ωB97M-V//ωB97X-D3(BJ) gives the gas-phase dissociation MgCp(vinyl) → MgCp + C2H3 (remark: not checked against measurements) a ΔE_diss(0 K) of 3.19 eV.
LC-ωPBE-D3(BJ)/SMD//B3LYP-D4 with no outer waters predicts that the aqueous conversion of [Hf(C6H4O2)2(H2O)3] (distorted pentagonal bipyramidal, singlet, ligand bound by 4 phenolic O) to [Hf(C6H4O2)(C6H5O2)(OH)(H2O)2] (pentagonal bipyramidal, singlet, ligand bound by 3 phenolic O and 1 phenolic OH, protonated at coordinated phenolic O) (balanced by liquid water; ligand, in any protonation state: catecholate) (remark: not checked against measurements) has a change in standard Gibbs free energy at 25 °C of 0.7 kJ mol⁻¹.
harmonic transition-state theory on rev-vdW-DF2 gives CH3CH(CH3)OH* → CH3C(CH3)OH* + H* on Cp-precovered Ru(0001) (1.9 Cp/nm²) (simulation cell of 1.59 nm² in the surface plane) (remark: this method missed its lab check on clean surfaces' barriers; may be too fast, as any rise to the separated fragments isn't counted) a log10 kf(200 °C) in s⁻¹ of 3.8, a log10 kf(300 °C) in s⁻¹ of 5.3 and a log10 kf(400 °C) in s⁻¹ of 6.3.
r²SCAN+rVV10 gives the reaction La-O + NH3 → La-NH2 + H-O of one molecule with one La-O bond in amorphous La2O3 (at one 2.36 Å bond picked as typical, with the attacked La bonded to 6 O, and the leaving O to 4 La at angles of 100°, 120° and 133° to the bond, at the transition state) (remark: a learned potential made the glass; other bonds change too; the attacked bond doesn't fully break; a higher saddle may lie on the way) a net atomic charge on the attacked La (Bader) of 2.06 e, a net atomic charge of the leaving O from Bader analysis of -1.38 e, a Bader charge of the molecule-derived N of -1.45 e and a Bader charge on the transferred H atom of 0.53 e.
B2GP-PLYP-D3(BJ)//ωB97X-D3(BJ) gives cleavage of the Co(CF3)(CO)3–CO bond in gas-phase Co(CF3)(CO)4 (remark: not checked against measurements; a ground state's spin is unsure) a ΔE_diss(0 K) of 1.84 eV.
PBEsol on HSE06 geometries gives Al on Ge's site next to N on Ge's site in diamond-cubic Ge (Fd-3m) (at the measured lattice, charge -1, spin 1/2, about Cs symmetry, nucleus: Al with 1 N at 1.90 Å and 3 Ge at 2.49 to 2.54 Å, part of the defect, 3.61 Å from the atom with the most spin) (remark: this charge is never the stable one; the isotropic part lacks core polarization) a ²⁷Al Fermi contact coupling A_iso of 0.12 MHz and a ²⁷Al anisotropic hyperfine constant b (A∥ = a + 2b) of 0.77 MHz.
binary-encounter-Bethe (BEB) theory on Hartree-Fock orbitals with an ωB97M-V threshold predicts that gaseous Se(SiMe3)F (name: fluoro(trimethylsilyl)selenium) (remark: this method missed its lab check) has a maximum total electron ionization cross section σ_max of 16.2 Å².
ωB97M-V/C-PCM//B3LYP-D4 gives the aqueous cleavage of the Si-H bond of Si(SiH3)3-H (a cluster model of silicon) by HF2⁻ (4 further explicit waters, etchant at 1 mol/L, associative path) (remark: this method missed its lab check; the change with temperature is unreliable) a log10 of the Eyring rate constant per bond (s⁻¹) at 80 °C and 1 M etchant of -2.8.
r²SCAN+rVV10 gives InMe3 adsorbed on GaAs(110), with one OH on each top Ga and one H on each top As (coverage 0.74 per nm², reacted: split into InC2H8O (with H2O from the surface, unbound) and CH3 (on Ga), 1 In-C bond opened) (remark: not checked against measurements; the surface is metastable, as it has a lower form; other products may be lower) an adsorption energy of the reacted state relative to the gas-phase molecule (negative if exothermic) of -1.81 eV.
r2SCAN meta-GGA gives interstitial Br in RhSi (Pnma) (another low site, Br takes a site of Si and pushes that atom out, Br next to 6 Rh and 3 Si, host Si displaced off the lattice sites, 0.09 Å from the nearest ideal Si site) a net Bader charge of bromine of -0.26 e and a bromine atomic volume V from Bader partitioning of 17.5 Å^3.
HSE06 on r²SCAN geometries predicts that an In atom (bonded to 5 O; 3.94 Å from the defect) at an O vacancy holding two H (charge +2; as one H on metal and a hydroxyl; the missing O was bonded to 1 In and 2 Ga; nearest metals Ga at 1.9 Å, In at 2.1 Å, Ga at 2.5 Å, In at 3.1 Å and Ga at 3.5 Å) in amorphous indium gallium zinc oxide with an atomic ratio of In:Ga:Zn = 2:3:1 (remark: such values missed their lab check, which had only other elements; a learned potential made the glass) has a QCC C_Q for In-115 of 235 MHz.
HSE06 hybrid DFT gives interstitial B in Ge4SeS3 (P-1) (an ordered alloy) (remark: a lower state may be missing; this method missed its lab check) a (+/3+) charge transition level above the VBM of 0.42 eV, a (+/3+) charge transition level below the CBM of 1.22 eV, a (3-/2-) charge transition level above the VBM of 1.13 eV and a (3-/2-) charge transition level below the CBM of 0.50 eV.